DFT results

Task: estimate the PBE+U result for LaMn3F15 (R3m).
Answer: maximum local spin moment 3.000 μ_B

Q: What does DFT-LDA give for MgCu3O4 (P-43m) (at 12 GPa)?
A: The net magnetization is 0.00 μB per atom.

Task: estimate the DFT (PBE) result for InSbPAs (Pmm2) (remark: doubtful: it relaxed to a cell whose proportions differ from the given one's by over 8%).
Answer: DOS near E$_F$ (about ±0.2 eV) 0.198 states/eV per atom and mean Fermi speed 9.419 10⁵ m/s

Q: What does HSE06@PBE give for monoclinic GeSiO$_4$ (P2$_1$) (lattice fixed to that of SnSiO$_4$)?
A: The calculated energy band gap is 5.81 eV.

Q: What does DFT (PBE) give for tetragonal SrPbTi$_2$O$_6$ (P4/mmm) (lattice fixed to that of SrPbSn$_2$O$_6$) (remark: doubtful)?
A: The directional harmonic mean hole mass ⟨1/m$_h$*⟩⁻¹ is 1.610 m_e.

Q: What does PBE+U give for monoclinic LiLa$_3$MnO$_7$ (P2$_1$/m)?
A: The cell volume per atom is 12.8 A^3/atom.

Task: estimate the DFT (PBEsol) result for monoclinic HfVO$_4$ (P2$_1$/c).
Answer: maximum local spin moment 0.972 μ_B

Task: estimate the DFT (PBE) result for skutterudite EuOs$_4$Sb$_{12}$ (+2% [111] uniaxial strain) (remark: doubtful).
Answer: DOS near E$_F$ (about ±0.4 eV) 0.568 states/eV per atom and degree of spin polarisation around E$_F$ 27.77 %

Q: What does SevenNet-l3i5 (machine-learned potential) give for HfMoC (P3m1)?
A: The K$_0$ is 214 GPa.

Q: What does DFT (PBEsol) give for monoclinic Ni$_3$Te$_2$ (P2$_1$/m) (under biaxial strain of +1% in the (001) plane, other dimensions fixed)?
A: The avg. NN distance r$_{NN}$ is 2.515 Å, the shortest Ni nearest-neighbour distance is 2.484 Å and the longest center-to-vertex distance in the Ni coordination polyhedron is 2.689 Å.

Q: What does DFT (PBE) give for rhombohedral CrZrCN (R3m) (lattice fixed to that of CrTiCN)?
A: The free-carrier plasma energy in the c direction is 5.155 eV, the product of resistivity and electron mean free path, averaged over directions is 9.588 10⁻¹⁶ Ω m², the resistivity–mean free path product in the basal plane is 10.53 10⁻¹⁶ Ω m² and the ρλ product along [001] is 8.130 10⁻¹⁶ Ω m².

Q: What does LDA+SOC give for SrSe2 (I4/mcm)?
A: The calculated energy band gap is 0.39 eV.